Cd₄TeS₃ (space group P4̄3m) by DFT (PBE) → hole mass (harmonic mean over directions) 0.220 m_e, shear modulus (Hill average) 15.75 GPa, Young's modulus (Hill average) 42.59 GPa, energy of mixing from CdTe and CdS in the F-43m structure 30.52 meV/atom, Poisson's ratio (Hill average) 0.352, longitudinal speed of sound in a polycrystal 3.748 km/s